Simulation summary

formula	symmetry	case	functional	remark	result
Ti4CO	I4_1md, #109	(110) slab, 7.4 Å film	r2SCAN	-	mean distance to the closest neighbouring atom 2.060 Å; vertical distance between the film's topmost and bottommost nuclei 6.349 Å; separation of the closest pair of atoms 1.980 Å
Nb	Cccm, #66	(001) slab, 21.6 Å film	r2SCAN	-	mean distance to the closest neighbouring atom 2.776 Å; vertical distance between the film's topmost and bottommost nuclei 19.06 Å; separation of the closest pair of atoms 2.711 Å
Mg2K2Si2O7	P-31m, #162	(10-10) slab, 4.4 Å film	HSE06	-	mean distance to the closest neighbouring atom 1.834 Å; vertical distance between the film's topmost and bottommost nuclei 3.434 Å; separation of the closest pair of atoms 1.636 Å
SiGe2N4	P2_1/m, #11	(010) slab, 7.6 Å film	r2SCAN	-	mean distance to the closest neighbouring atom 1.736 Å; vertical distance between the film's topmost and bottommost nuclei 6.638 Å; separation of the closest pair of atoms 1.612 Å
Zr2FeSi2	P4/mbm	(100) surface, 6.1 Å film	r2SCAN	-	mean distance to the closest neighbouring atom 2.434 Å; vertical distance between the film's topmost and bottommost nuclei 5.098 Å; separation of the closest pair of atoms 2.239 Å
PtSn2 intermetallic	P2_1/c, #14	(010) slab, 9.9 Å film	r2SCAN	-	mean distance to the closest neighbouring atom 2.636 Å; vertical distance between the film's topmost and bottommost nuclei 8.397 Å; separation of the closest pair of atoms 2.614 Å
MgY4In3	-	(100) film, about 10 Å thick ({110} on the underlying cubic axes), with Ga for the outermost In	PBEsol	-	mean distance to the closest neighbouring atom 3.129 Å; geometric thickness (center to center of the outermost atoms) 8.190 Å; nearest-neighbour distance from a substitution site to the rest of the slab 3.048 Å
sodium magnesium copper fluoride (NaMgCuF6)	P312, #149	(11-20) slab, 10.3 Å film	HSE06	doubtful: the run may have ended in a false, metastable or unconverged electronic or spin state	mean distance to the closest neighbouring atom 1.888 Å; separation of the closest pair of atoms 1.740 Å
GaBaSbF	P4/nmm, #129	(100) slab, 9.6 Å film	r2SCAN	-	mean distance to the closest neighbouring atom 2.637 Å; vertical distance between the film's topmost and bottommost nuclei 7.498 Å; separation of the closest pair of atoms 2.547 Å
Mg2Ga intermetallic	P-62m, #189	(10-10) slab, 20.1 Å film	r2SCAN	-	mean distance to the closest neighbouring atom 2.815 Å; vertical distance between the film's topmost and bottommost nuclei 18.44 Å; separation of the closest pair of atoms 2.742 Å
magnesium silver germanide (Mg4Ag3Ge)	R-3m, #166	(11-20) slab, 9.3 Å film	r2SCAN	-	mean distance to the closest neighbouring atom 2.813 Å; vertical distance between the film's topmost and bottommost nuclei 7.236 Å; separation of the closest pair of atoms 2.774 Å
Hf4IrAu intermetallic	P4/mmm, #123	(110) slab, 9.1 Å film	r2SCAN	-	mean distance to the closest neighbouring atom 2.785 Å; vertical distance between the film's topmost and bottommost nuclei 6.824 Å; separation of the closest pair of atoms 2.699 Å